wurtzite GaN with La on 16.7% of the cation sites, (0001) film at +2% biaxial strain, one quasi-random Ga40La8N48 cell by r2SCAN+rVV10 (remark: not checked against measurements) => thickness-extensional coupling factor squared, k_t² 3.7 %
zinc-blende SiGe in F-43m, interstitial H, an ordered alloy, charge -1, C3v symmetry, local vibrational mode: the 2nd highest of 3, a bend or wag of H across its bond to Si, 2-fold degenerate by r2SCAN meta-GGA => ν_harm 808 cm-1, harmonic vibrational frequency (64-site supercell, single k-point) 849 cm-1, harmonic LVM frequency ω after D-for-H substitution at the defect 579 cm-1
NH2/NH-terminated β-Si3N4(0001) (6.0 NH2 nm⁻², 6.0 NH nm⁻²), reaction N-Hf(NMe2)3* + NH3 → N-Hf(NH2)(NMe2)2* + HNMe2 (co-reactant's ligand exchange; following N-H* + Hf(NMe2)4 → N-Hf(NMe2)3* + HNMe2; the grafted Hf is bonded to one NH and one NH2 of the surface), 1.50 nm² cell by transition-state theory on RPBE//r2SCAN+rVV10 (remark: r2SCAN+rVV10 missed its lab check on barriers) => log10 of the rate in s⁻¹ per unoccupied site for gas-phase reactant at 1 Torr crossing the barrier at 100 °C -4.0, log10 of the rate in s⁻¹ per unoccupied site for gas-phase reactant at 1 Torr crossing the barrier at 200 °C -2.7, log10 of the rate in s⁻¹ per unoccupied site for gas-phase reactant at 1 Torr crossing the barrier at 300 °C -1.8, log10 of the rate in s⁻¹ per unoccupied site for gas-phase reactant at 1 Torr crossing the barrier at 400 °C -1.2, log10(k/s⁻¹) from the adsorbed state at 100 °C 4.0, log10(k/s⁻¹) from the adsorbed state at 200 °C 5.8
monoclinic HfO2, Fe at an interstitial site by DD-RSH-CAM (remark: a lower state may be missing; less sure for a partly filled d or f shell; this method missed its lab check) => triple donor level (+3/+2) above Ev 1.82 eV, triple donor level (+3/+2) below Ec 4.96 eV, double donor level (+2/+1) above Ev 4.90 eV, double donor level (+2/+1) below Ec 1.88 eV, donor level (+1/0) above Ev 5.78 eV, donor level (+1/0) below Ec 1.01 eV
intermetallic Pt3Ga in I4/mcm, tetragonal, r2SCAN structure by HSE06 hybrid DFT (remark: the lattice has imaginary phonons at 295 K in one or more functionals) => vF (Fermi-surface average) 5.44 ×10⁵ m/s
Ag_5/α-cristobalite SiO2(101), F coverage 4.9 per nm², lowest flat-lying form by r2SCAN+rVV10 (remark: the program warned about an electronic state) => r_min(Ag-Ag) within the cluster 2.67 Å, d_min(F_surf) 2.77 Å, Σq_Bader over the cluster atoms 0.15 e, net Hirshfeld spin moment of the cluster 0.7 Bohr magnetons, energy to detach the cluster from the support with its shape held frozen (positive if bound) 0.75 eV
sulfur–tin neutral-atom pair in isolation, lowest electronic state found, head-on collision, by centre-of-mass energy by scalar-relativistic CCSD(T) (remark: not checked against measurements) => distance of closest approach at 1000 eV 0.572 Å, distance of closest approach at 3000 eV 0.3863 Å
reaction GeH(GeH3)2-GeH3 + H2O (Ge-Ge cleavage, aqueous, Ge cluster model), 3 further explicit waters, in pure water, an alternative to the lowest path found, direct path with no adduct by PBE0-D3(BJ)/SMD//B3LYP-D4 (remark: this method missed its lab check; rough, as a constrained structure stands in for a saddle; ωB97M-V's barriers for Ge and SiGe are far above those from measured etch rates) => ΔG‡ at 25 °C (maximum rise in G from the reactants or any prior minimum) 185.0 kJ/mol
amorphous In-Ga-Zn oxide (In:Ga:Zn = 5:1:6), O atom (bonded to 4 In; 2.96 Å from the defect) at interstitial H (charge -1; as H on metal; nearest metals In at 2.1 Å, In at 2.2 Å, In at 2.2 Å, In at 2.9 Å and Zn at 2.9 Å) by LAK on r2SCAN geometries (remark: such values missed their lab check; a learned potential made the glass; usually not the lowest form at this charge) => ¹⁷O QCC (C_Q) 3.66 MHz
CH3C(C)C(C)CH2* dissociation to CH2C(C)C(C)CH2* + H* at the (10-15) surface of ruthenium by r2SCAN+rVV10//rev-vdW-DF2 (remark: the same calculation in rev-vdW-DF2 missed its lab check) => reaction barrier measured from the adsorbed reactant 0.79 eV
gaseous Sn(tBu)(NMe2)3, name: (tert-butyl)tris(dimethylamido)tin by ωB97X-D3(BJ) => centre-to-ligand Sn–C distance 2.149 Å, centre-to-ligand Sn–N distance 2.022 Å, angle C-Sn-N 113 deg, smallest N–Sn–N bond angle 101 deg, maximum N–Sn–N valence angle 116 deg
amorphous oxide with a metal composition of In:Ga:Zn = 5:1:3, O atom (bonded to 3 In and 1 Zn; 2.59 Å from the defect) at an O vacancy holding one H (charge -1; as H on metal; the missing O was bonded to 3 In and 1 Zn; nearest metals In at 1.9 Å, Zn at 2.3 Å, In at 2.3 Å, In at 2.5 Å and In at 3.7 Å) by r2SCAN meta-GGA (remark: not checked against measurements; a learned potential made the glass; it may ionize in a larger cell; metals trap two of the electrons, and in HSE06 such forms are almost never as stable as charge +1; without the cell's charged background, about 0.2 eV higher per unit of positive charge; with the core hole its sign may differ) => initial-state oxygen 1s core-electron binding energy minus its mean value in the film without defects 0.06 eV, initial-state O 1s core-level binding energy shift relative to the same atom in the defect-free structure 0.12 eV
amorphous InGaZnO4 of low density (5.53 g/cm³), O atom (bonded to 2 In and 2 Zn; 2.97 Å from the defect) at an O vacancy holding one H (charge +1; as H on metal; the missing O was bonded to 1 Ga and 2 Zn; nearest metals Ga at 1.7 Å, Zn at 2.0 Å, Ga at 3.0 Å, Zn at 3.1 Å and Ga at 3.7 Å) by HSE06 on r2SCAN geometries (remark: such values missed their lab check; a learned potential made the glass) => ¹⁷O QCC (C_Q) -2.59 MHz
beta-SiC, Au interstitial migration, path: the lowest for long-range travel, charge +1 by DFT (PBEsol) (remark: not checked against measurements) => migration barrier 1.61 eV, pressure derivative of the migration barrier, dE_m/dP 1.6 Å3, strain derivative of the migration barrier for biaxial strain in the (001) plane (tensile positive), minimum over orientations -56 meV/%, biaxial strain sensitivity of the activation energy for migration, (001) plane, tension positive, signed maximum over orientations -16 meV/%, minimum strain derivative of the migration barrier over orientations, uniaxial stress along [110] (tensile strain positive) -143 meV/%, (∂Em/∂ε)_max over orientations, uniaxial stress along [110], tension positive 84 meV/%
In-Zn-O in the amorphous phase (In:Zn at. ratio 5:1), O atom (bonded to 2 In and 2 Zn; 3.79 Å from the defect) at an O vacancy (charge 0; the missing O was bonded to 3 In and 1 Zn; nearest metals In at 1.8 Å, Zn at 2.4 Å, In at 2.6 Å, In at 2.7 Å and In at 3.0 Å) by HSE06 on r2SCAN geometries (remark: such values missed their lab check; a learned potential made the glass; it may ionize in a larger cell) => ¹⁷O QCC (C_Q) -3.21 MHz
amorphous In-Ga-Zn oxide (In:Ga:Zn = 10:1:1), In atom (bonded to 5 O; 3.71 Å from the defect) at interstitial H (charge -1; as H on metal; nearest metals In at 1.8 Å, In at 2.1 Å, Ga at 2.9 Å, In at 3.6 Å and In at 3.7 Å) by r2SCAN meta-GGA (remark: not checked against measurements; a learned potential made the glass; usually not the lowest form at this charge; without the cell's charged background, about 0.2 eV higher per unit of positive charge; with the core hole its sign may differ) => initial-state indium 1s core-electron binding energy minus its mean value in the film without defects 0.09 eV, initial-state In 1s core-level binding energy shift relative to the same atom in the defect-free structure 0.05 eV
clean Si(100)-p(2×2) surface with asymmetric dimers, C atom (bonded to 2 H, O and C; C-O 1.50 Å, C-C 1.50 Å) of intact adsorbed Si(OEt)4, coverage 0.85 per nm² by r2SCAN+rVV10 (remark: at best metastable, as a reacted form is lower) => C–H bond length 1.09 Å, height above the topmost non-hydrogen atom of the adsorbate-free surface 1.3 Å
Pt/Ti(0001) (single adatom) by RPBE (remark: the same calculation in r2SCAN+rVV10 missed its lab check on barriers) => ΔE_hop, easy direction 0.239 eV
electron-impact fragmentation of FeCl(CO)2 gas into the cation Fe(CO)2⁺ and the atomic anion Cl⁻ by B2GP-PLYP-D3(BJ)//ωB97X-D3(BJ) (remark: not checked against measurements; a ground state's spin is unsure; spin-contaminated) => thermochemical threshold Eth(0 K) 6.76 eV
wurtzite AlN doped with 37.5% Sc on the cation sites, stress-free, one quasi-random Al30Sc18N48 cell by r2SCAN+rVV10 => static k value perpendicular to the c-axis at fixed strain 9.57, clamped static relative permittivity along the c axis 13.25
gas-phase dissociative electron attachment e⁻ + MoMeCl3 → MoMeCl2 + Cl⁻ by r2SCAN-D4//ωB97X-D3(BJ) (remark: not checked against measurements) => thermochemical threshold Eth(0 K) 0.39 eV
N2O adsorbed on TiN(111), with a full layer of O in the places of the next N, coverage 1.08 per nm², intact by r2SCAN+rVV10 (remark: an idealized termination; at best metastable, as a reacted form is lower in r2SCAN+rVV10) => energy cost of deforming the surface to its adsorbed geometry 0.00 eV, E(adsorbate in adsorbed geometry) − E(relaxed free adsorbate) 0.00 eV, E_int between the deformed adsorbate and surface -0.21 eV, non-local van der Waals contribution to the adsorption energy -0.14 eV, ΔE_ZPE on adsorption 0.01 eV, maximum adsorbate vibrational wavenumber (harmonic approximation) 2337 cm-1
baddeleyite (ZrO2), Li on the Zr site, net spin 0 μB at charge -1 and 1 μB at charge -2 by HSE06 hybrid DFT (remark: one charge is never the lowest (negative U); one vibration describes it poorly; such values missed their lab check) => energy of the effective phonon mode at charge -1, 1D configuration coordinate for the -1/-2 transition 104 meV, energy of the effective phonon mode at charge -2, 1D configuration coordinate for the -1/-2 transition 37 meV
clean CoSi2(111) with the surface stacking sequence Si/Co/Si, C atom (bonded to 3 H and N; one of 4 alike) of intact adsorbed Hf(NEtMe)4, coverage 0.91 per nm² by r2SCAN ΔSCF on r2SCAN+rVV10 geometries (remark: its lab check passed, but had no case like this) => EB(C 1s) (EF = 0, calibrated to one experimental line) 285.39 eV